r2SCAN+rVV10 gives CsPb2AlTe4 (cesium lead aluminum telluride) (space group I-42m, No. 121) a density of 6.40 g/cm³, an energy above competing phases of 125 meV/atom and a cohesive energy of 3.21 eV/atom.
r2SCAN+rVV10 predicts that zinc-blende AlP (space group F-43m) has an energy of formation of -0.7 eV per atom. As measured, it has a formation enthalpy of -164.4 kJ/mol (zincblende, 298.15 K).
r²SCAN predicts that ReB2-type WB2 (space group P6_3/mmc, No. 194) has a density of 11.93 g/cm³, a cohesive energy of 7.15 eV/atom and a states at Fermi level of 0.107 per eV per atom. As measured, WB2 (phase not stated) has a density of 13 g/cm³.
r2SCAN+D4 predicts that ThZrIr2Sb2 (thorium zirconium iridium antimonide) (space group R3m, No. 160) has a net moment of 0.0 μB per atom.
r²SCAN predicts that Ac2BiTe (actinium bismuth telluride) (space group I4_1/amd, No. 141) has a volume of 39 Å³ per atom.
r²SCAN predicts that TiIrGe (titanium iridium germanide) (space group Pnma, No. 62) has a volume of 15 Å³ per atom.
r2SCAN+rVV10 gives Tl2GaAlTe4 (thallium gallium aluminum telluride) (space group I-42m, No. 121) a calculated band gap of 0.8 eV.
r²SCAN gives Ni3Pb2As2 (nickel lead arsenide) (space group P-3m1, No. 164) a volume of 18 Å³ per atom.
r²SCAN gives a (001)-oriented surface of ZrIr5AuAl3 intermetallic (space group I4/mmm, No. 139) a work function of 4.6 eV.
r2SCAN+rVV10 gives ZrRhZn intermetallic (space group Cmcm, No. 63) an energy of formation of -0.7 eV per atom.
Our DFT code (PBEsol) predicts that AlN: AlN with 1 C, 2 Sc and 1 H added, and 2 Al and 1 N removed, in charge state +1, structure b395e9 has an energy from the start of -0.89 eV.
r²SCAN gives Cs2KPd2 intermetallic (space group R-3, No. 148) a calculated least direct gap of 0.29 eV.
r2SCAN+rVV10 gives KTlBr2 (space group R-3m) an energy of formation of -1.4 eV per atom.
HSE predicts that W2Se3S (space group P21/m) has a calculated band gap of 1.5 eV.
r2SCAN+D4 predicts that 3R-MoS2 (space group R3m) has a barrier to sliding of 1.58 meV/Å² and a barrier to sliding, at the harder gap if there are two of 1.58 meV/Å².
r²SCAN gives Be2SrSi2O7 (space group Pmn2_1, No. 31) a shear modulus of 63 GPa and a Young's modulus of 150 GPa.
VASP (PBEsol) gives Zn-doped CuInS2 (10^18 cm⁻³) grown at 650 °C with an anion share of 1 and a Cu share of 1 a log10 of the holes per cm³ of 20.41, an acceptor level of 0.0495 eV, a log10 of the solubility per cm³ of 20.91 and a supersaturation of -0.595 eV.
VASP (PBEsol) gives germanium (dopant: boron, concentration: 10^20 atoms/cm³, growth temperature: 900 °C) a log10 of the holes per cm³ of 20.00, a log10 of the solubility per cm³ of 19.72 and a supersaturation of 0.113 eV.
r²SCAN predicts that GdLiOSe (space group P4/nmm, No. 129) has a largest atomic moment of 6.85 μB, a magnetisation of 0.00 T and a lead of parallel spins over the best other order of -5 meV per magnetic atom.
r²SCAN predicts that ScNiAl2 intermetallic (space group Cmcm, No. 63) has a volume of 16 Å³ per atom.
HSE06+D3 predicts that TaSe2I2 (space group P-1, No. 2) has a calculated least direct gap of 1.66 eV, a density of 7.04 g/cm³ and an energy above competing phases of 16 meV/atom.
Our DFT code (LDA) gives (2/3 NC + 1/3 As)/3C-SiC(111) (C face, ε = −3%) a grafting energy of 0.710 eV per site, an ionisation potential of 9.65 eV and an electron affinity of 8.57 eV.
r2SCAN+U gives a neutral vacancy on the O sublattice (V_O) in ordered spinel Mn3NiO8 (O-rich) a defect formation energy of 2.2 eV.
VASP (PBEsol) predicts that GaAs, doped with 10^20 cm⁻³ Zn, grown at 800 °C with anion share 0.7 and 10^−4 bar of hydrogen, annealed at 600 °C has a log10 of the holes per cm³ of 20.00, an acceptor level of 0.0212 eV, a log10 of the compensating charge per cm³ of 15.43 and a supersaturation of -0.457 eV.